Calculated properties

trigonal ordered Zr1.5Ti0.5BiSb in P3m1, trigonal by r²SCAN-L → V/N 25.1 Å³ per atom
cubic intermetallic Ag3Ga in Pm-3m, cubic by PET-OMat-S (machine-learned potential) → V/N 17.5 Å³ per atom